Relaxed structures from a DFT study of the reaction CH3(g) + H* → CH4(g) (abstraction by a radical) at a surface Ge atom next to Si on H-covered Si(001)-2×1

They can include metastable forms, forms that only their symmetry keeps from distorting, and reference structures, such as a clean host or a free molecule. Many lattices were held, and may come from another functional. Learned potentials proposed many of the starting structures, and made any amorphous part.

A slab (1 C, 1 Ge, 51 H and 111 Si atoms, net moment 1 μB), relaxed in r2SCAN+rVV10 with the first 64 atoms held:
164
Lattice="15.3748 0 0 0 15.3748 0 0 0 27.5" pbc="T T F"
H 1.922 0.789 6
H 5.766 0.789 6
H 9.609 0.789 6
H 13.453 0.789 6
H 1.922 3.055 6
H 5.766 3.055 6
H 9.609 3.055 6
H 13.453 3.055 6
H 1.922 4.633 6
H 5.766 4.633 6
H 9.609 4.633 6
H 13.453 4.633 6
H 1.922 6.899 6
H 5.766 6.899 6
H 9.609 6.899 6
H 13.453 6.899 6
H 1.922 8.476 6
H 5.766 8.476 6
H 9.609 8.476 6
H 13.453 8.476 6
H 1.922 10.742 6
H 5.766 10.742 6
H 9.609 10.742 6
H 13.453 10.742 6
H 1.922 12.32 6
H 5.766 12.32 6
H 9.609 12.32 6
H 13.453 12.32 6
H 1.922 14.586 6
H 5.766 14.586 6
H 9.609 14.586 6
H 13.453 14.586 6
Si 1.922 1.922 6.968
Si 5.766 1.922 6.968
Si 9.609 1.922 6.968
Si 13.453 1.922 6.968
Si 1.922 5.766 6.968
Si 5.766 5.766 6.968
Si 9.609 5.766 6.968
Si 13.453 5.766 6.968
Si 1.922 9.609 6.968
Si 5.766 9.609 6.968
Si 9.609 9.609 6.968
Si 13.453 9.609 6.968
Si 1.922 13.453 6.968
Si 5.766 13.453 6.968
Si 9.609 13.453 6.968
Si 13.453 13.453 6.968
Si 0 1.922 8.327
Si 3.844 1.922 8.327
Si 7.687 1.922 8.327
Si 11.531 1.922 8.327
Si 0 5.766 8.327
Si 3.844 5.766 8.327
Si 7.687 5.766 8.327
Si 11.531 5.766 8.327
Si 0 9.609 8.327
Si 3.844 9.609 8.327
Si 7.687 9.609 8.327
Si 11.531 9.609 8.327
Si 0 13.453 8.327
Si 3.844 13.453 8.327
Si 7.687 13.453 8.327
Si 11.531 13.453 8.327
Si 3.877 0 9.681
Si 7.654 0 9.681
Si 11.565 0 9.679
Si 15.343 0 9.681
Si 3.878 3.843 9.682
Si 7.656 3.844 9.683
Si 11.565 3.843 9.68
Si 15.344 3.843 9.68
Si 3.879 7.688 9.686
Si 7.654 7.688 9.685
Si 11.56 7.688 9.686
Si 15.343 7.688 9.683
Si 3.878 11.53 9.684
Si 7.655 11.53 9.685
Si 11.562 11.53 9.683
Si 15.344 11.531 9.682
Si 9.611 -0.001 10.949
Si 1.922 0.001 10.953
Si 1.923 3.844 10.953
Si 9.612 3.843 10.953
Si 1.923 7.689 10.956
Si 9.605 7.689 10.963
Si 1.923 11.53 10.955
Si 9.609 11.526 10.96
Si 5.765 -0.001 11.122
Si 13.454 0.001 11.119
Si 5.766 3.844 11.123
Si 13.455 3.841 11.117
Si 5.768 7.69 11.131
Si 13.452 7.687 11.12
Si 5.767 11.528 11.128
Si 13.454 11.532 11.118
Si 1.922 1.922 12.267
Si 9.612 1.919 12.263
Si 1.922 5.765 12.267
Si 9.609 5.762 12.27
Si 1.924 9.61 12.273
Si 9.598 9.608 12.286
Si 1.922 13.454 12.266
Si 9.612 13.454 12.263
Si 5.766 1.921 12.522
Si 13.455 1.921 12.519
Si 5.766 5.764 12.527
Si 13.455 5.76 12.515
Si 5.767 9.61 12.54
Si 13.453 9.611 12.517
Si 5.766 13.453 12.523
Si 13.454 13.455 12.518
Si 0.11 1.921 13.759
Si 3.734 1.922 13.76
Si 7.8 1.914 13.755
Si 11.424 1.919 13.756
Si 7.798 5.74 13.761
Si 0.108 5.763 13.756
Si 3.732 5.764 13.762
Si 11.429 5.758 13.756
Si 0.105 9.61 13.758
Si 3.733 9.61 13.775
Si 7.791 9.627 13.792
Si 11.427 9.611 13.76
Si 0.108 13.455 13.756
Si 3.733 13.455 13.76
Si 7.801 13.459 13.755
Si 11.425 13.455 13.756
Si 0.717 0 14.977
Si 3.124 0.001 14.978
Si 8.409 -0.001 14.976
Si 10.816 0 14.976
Si 0.717 3.843 14.977
Si 3.124 3.842 14.979
Si 8.41 3.826 14.978
Si 10.817 3.838 14.976
Si 0.708 7.686 14.974
Si 3.114 7.683 14.979
Ge 8.421 7.673 15.029
Si 10.866 7.682 14.981
Si 0.707 11.533 14.975
Si 3.112 11.538 14.979
Si 10.821 11.535 14.977
Si 8.415 11.553 14.985
H 0.182 -0.001 16.37
H 3.657 0.003 16.372
H 7.872 0 16.369
H 11.351 0.002 16.37
H 0.181 3.842 16.37
H 3.656 3.84 16.374
H 7.879 3.813 16.373
H 11.353 3.837 16.37
H 0.175 7.683 16.368
H 3.622 7.665 16.38
H 11.426 7.675 16.364
H 0.173 11.536 16.369
H 11.357 11.539 16.371
H 3.625 11.559 16.38
H 7.901 11.593 16.383
H 7.903 7.628 16.471
H 5.54 10.323 16.901
C 6.034 9.52 17.431
H 5.566 8.549 17.504
H 6.99 9.694 17.903

A slab (1 C, 1 Ge, 51 H and 111 Si atoms, net moment 1 μB), relaxed in r2SCAN+rVV10 with the first 64 atoms held:
164
Lattice="15.3748 0 0 0 15.3748 0 0 0 27.5" pbc="T T F"
H 1.922 0.789 6
H 5.766 0.789 6
H 9.609 0.789 6
H 13.453 0.789 6
H 1.922 3.055 6
H 5.766 3.055 6
H 9.609 3.055 6
H 13.453 3.055 6
H 1.922 4.633 6
H 5.766 4.633 6
H 9.609 4.633 6
H 13.453 4.633 6
H 1.922 6.899 6
H 5.766 6.899 6
H 9.609 6.899 6
H 13.453 6.899 6
H 1.922 8.476 6
H 5.766 8.476 6
H 9.609 8.476 6
H 13.453 8.476 6
H 1.922 10.742 6
H 5.766 10.742 6
H 9.609 10.742 6
H 13.453 10.742 6
H 1.922 12.32 6
H 5.766 12.32 6
H 9.609 12.32 6
H 13.453 12.32 6
H 1.922 14.586 6
H 5.766 14.586 6
H 9.609 14.586 6
H 13.453 14.586 6
Si 1.922 1.922 6.968
Si 5.766 1.922 6.968
Si 9.609 1.922 6.968
Si 13.453 1.922 6.968
Si 1.922 5.766 6.968
Si 5.766 5.766 6.968
Si 9.609 5.766 6.968
Si 13.453 5.766 6.968
Si 1.922 9.609 6.968
Si 5.766 9.609 6.968
Si 9.609 9.609 6.968
Si 13.453 9.609 6.968
Si 1.922 13.453 6.968
Si 5.766 13.453 6.968
Si 9.609 13.453 6.968
Si 13.453 13.453 6.968
Si 0 1.922 8.327
Si 3.844 1.922 8.327
Si 7.687 1.922 8.327
Si 11.531 1.922 8.327
Si 0 5.766 8.327
Si 3.844 5.766 8.327
Si 7.687 5.766 8.327
Si 11.531 5.766 8.327
Si 0 9.609 8.327
Si 3.844 9.609 8.327
Si 7.687 9.609 8.327
Si 11.531 9.609 8.327
Si 0 13.453 8.327
Si 3.844 13.453 8.327
Si 7.687 13.453 8.327
Si 11.531 13.453 8.327
Si 3.876 0 9.682
Si 7.655 0 9.682
Si 11.564 0 9.682
Si 15.342 0 9.683
Si 3.877 3.843 9.682
Si 7.656 3.844 9.683
Si 11.565 3.843 9.681
Si 15.343 3.843 9.681
Si 3.877 7.687 9.683
Si 7.655 7.688 9.683
Si 11.561 7.687 9.684
Si 15.341 7.688 9.683
Si 3.877 11.531 9.682
Si 7.656 11.531 9.684
Si 11.564 11.532 9.681
Si 15.343 11.531 9.682
Si 1.922 0 10.955
Si 9.61 0 10.954
Si 1.922 3.843 10.954
Si 9.613 3.844 10.955
Si 1.921 7.688 10.954
Si 9.607 7.688 10.959
Si 1.923 11.531 10.954
Si 9.612 11.53 10.956
Si 5.765 0 11.122
Si 13.453 0 11.123
Si 5.765 3.843 11.122
Si 13.454 3.842 11.12
Si 5.767 7.688 11.124
Si 13.452 7.687 11.123
Si 5.765 11.531 11.123
Si 13.454 11.532 11.12
Si 1.922 1.922 12.27
Si 9.61 1.922 12.268
Si 1.921 5.765 12.266
Si 9.609 5.764 12.271
Si 1.922 9.609 12.268
Si 9.607 9.61 12.273
Si 1.922 13.453 12.269
Si 9.61 13.453 12.268
Si 5.765 1.922 12.523
Si 13.453 1.922 12.523
Si 5.766 5.764 12.523
Si 13.452 5.763 12.521
Si 5.765 9.611 12.525
Si 13.452 9.612 12.521
Si 5.766 13.453 12.523
Si 13.453 13.453 12.523
Si 0.11 1.922 13.762
Si 3.735 1.923 13.764
Si 7.797 1.918 13.761
Si 11.421 1.922 13.762
Si 7.796 5.746 13.757
Si 0.108 5.764 13.759
Si 3.733 5.765 13.758
Si 11.424 5.763 13.762
Si 0.108 9.61 13.759
Si 3.733 9.609 13.763
Si 7.795 9.627 13.763
Si 11.424 9.611 13.763
Si 0.11 13.453 13.761
Si 3.734 13.453 13.762
Si 7.797 13.457 13.76
Si 11.422 13.453 13.762
Si 0.718 0 14.979
Si 3.125 0 14.98
Si 8.406 0 14.979
Si 10.814 0 14.979
Si 0.719 3.845 14.98
Si 3.126 3.846 14.98
Si 8.404 3.835 14.982
Si 10.812 3.842 14.981
Si 0.714 7.687 14.975
Si 3.12 7.686 14.976
Ge 8.405 7.685 15.023
Si 10.85 7.687 14.987
Si 0.717 11.531 14.979
Si 3.124 11.531 14.979
Si 8.405 11.541 14.982
Si 10.812 11.532 14.981
H 0.184 -0.001 16.373
H 3.659 -0.001 16.375
H 7.871 -0.001 16.373
H 11.348 0 16.373
H 0.184 3.845 16.373
H 7.869 3.842 16.376
H 11.348 3.841 16.374
H 3.664 3.857 16.373
H 0.182 7.687 16.37
H 3.641 7.681 16.374
H 11.393 7.688 16.377
H 0.183 11.53 16.373
H 3.656 11.532 16.374
H 7.871 11.541 16.377
H 11.346 11.533 16.375
H 7.827 7.691 16.455
H 5.761 8.848 17.541
H 5.922 7.073 18.106
C 6.263 8.098 18.135
H 7.058 8.386 18.808

A slab (1 C, 1 Ge, 51 H and 111 Si atoms, net moment 1 μB), relaxed in r2SCAN+rVV10 with the first 64 atoms held:
164
Lattice="15.3748 0 0 0 15.3748 0 0 0 27.5" pbc="T T F"
H 1.922 0.789 6
H 5.766 0.789 6
H 9.609 0.789 6
H 13.453 0.789 6
H 1.922 3.055 6
H 5.766 3.055 6
H 9.609 3.055 6
H 13.453 3.055 6
H 1.922 4.633 6
H 5.766 4.633 6
H 9.609 4.633 6
H 13.453 4.633 6
H 1.922 6.899 6
H 5.766 6.899 6
H 9.609 6.899 6
H 13.453 6.899 6
H 1.922 8.476 6
H 5.766 8.476 6
H 9.609 8.476 6
H 13.453 8.476 6
H 1.922 10.742 6
H 5.766 10.742 6
H 9.609 10.742 6
H 13.453 10.742 6
H 1.922 12.32 6
H 5.766 12.32 6
H 9.609 12.32 6
H 13.453 12.32 6
H 1.922 14.586 6
H 5.766 14.586 6
H 9.609 14.586 6
H 13.453 14.586 6
Si 1.922 1.922 6.968
Si 5.766 1.922 6.968
Si 9.609 1.922 6.968
Si 13.453 1.922 6.968
Si 1.922 5.766 6.968
Si 5.766 5.766 6.968
Si 9.609 5.766 6.968
Si 13.453 5.766 6.968
Si 1.922 9.609 6.968
Si 5.766 9.609 6.968
Si 9.609 9.609 6.968
Si 13.453 9.609 6.968
Si 1.922 13.453 6.968
Si 5.766 13.453 6.968
Si 9.609 13.453 6.968
Si 13.453 13.453 6.968
Si 0 1.922 8.327
Si 3.844 1.922 8.327
Si 7.687 1.922 8.327
Si 11.531 1.922 8.327
Si 0 5.766 8.327
Si 3.844 5.766 8.327
Si 7.687 5.766 8.327
Si 11.531 5.766 8.327
Si 0 9.609 8.327
Si 3.844 9.609 8.327
Si 7.687 9.609 8.327
Si 11.531 9.609 8.327
Si 0 13.453 8.327
Si 3.844 13.453 8.327
Si 7.687 13.453 8.327
Si 11.531 13.453 8.327
Si 3.876 0 9.682
Si 7.654 0 9.681
Si 11.566 0 9.68
Si 15.342 0 9.682
Si 3.876 3.843 9.681
Si 7.656 3.845 9.684
Si 11.563 3.844 9.682
Si 15.342 3.843 9.68
Si 3.876 7.687 9.684
Si 7.655 7.688 9.685
Si 11.56 7.687 9.686
Si 15.341 7.688 9.683
Si 3.876 11.531 9.682
Si 7.656 11.53 9.685
Si 11.564 11.531 9.682
Si 15.344 11.532 9.681
Si 9.611 0.001 10.95
Si 1.922 0 10.954
Si 1.921 3.842 10.953
Si 9.61 3.845 10.958
Si 1.921 7.687 10.955
Si 9.605 7.688 10.964
Si 1.923 11.531 10.955
Si 9.611 11.531 10.958
Si 5.765 0 11.121
Si 13.454 0 11.122
Si 5.764 3.841 11.121
Si 13.454 3.841 11.118
Si 5.766 7.688 11.125
Si 13.451 7.687 11.123
Si 5.764 11.533 11.122
Si 13.455 11.534 11.118
Si 1.922 1.921 12.268
Si 9.61 1.92 12.266
Si 1.92 5.763 12.266
Si 9.61 5.769 12.282
Si 1.922 9.609 12.27
Si 9.611 9.608 12.282
Si 1.922 13.453 12.268
Si 9.612 13.456 12.264
Si 5.765 1.92 12.523
Si 13.453 1.922 12.522
Si 5.757 5.763 12.521
Si 13.454 5.759 12.518
Si 5.759 9.612 12.524
Si 13.456 9.615 12.518
Si 5.765 13.454 12.523
Si 13.454 13.454 12.521
Si 0.109 1.921 13.76
Si 3.733 1.921 13.762
Si 7.798 1.914 13.757
Si 11.422 1.921 13.759
Si 7.782 5.737 13.761
Si 0.107 5.762 13.757
Si 3.729 5.763 13.761
Si 11.432 5.758 13.765
Si 0.108 9.611 13.759
Si 3.731 9.608 13.769
Si 7.784 9.637 13.763
Si 11.433 9.616 13.765
Si 0.11 13.453 13.761
Si 3.734 13.453 13.762
Si 7.799 13.462 13.755
Si 11.423 13.456 13.758
Si 0.718 -0.001 14.979
Si 3.125 -0.001 14.98
Si 8.407 0 14.978
Si 10.814 0 14.978
Si 0.716 3.842 14.979
Si 3.124 3.842 14.98
Si 8.404 3.827 14.98
Si 10.812 3.839 14.981
Si 0.709 7.685 14.973
Si 3.114 7.683 14.979
Ge 8.418 7.686 14.999
Si 10.871 7.688 14.984
Si 0.716 11.531 14.979
Si 3.123 11.533 14.982
Si 10.815 11.538 14.979
Si 8.408 11.551 14.978
H 0.183 0 16.373
H 3.659 -0.001 16.374
H 11.349 0 16.372
H 0.181 3.842 16.372
H 3.658 3.844 16.374
H 7.869 3.825 16.373
H 11.344 3.835 16.376
H 0.176 7.684 16.367
H 3.625 7.67 16.379
H 11.413 7.687 16.373
H 0.181 11.531 16.373
H 3.654 11.538 16.376
H 11.346 11.543 16.374
H 7.879 11.564 16.373
H 7.87 15.373 16.371
H 5.761 9.556 16.5
H 6.139 8.077 17.413
C 5.942 9.146 17.496
H 6.805 9.643 17.938
H 5.062 9.31 18.117
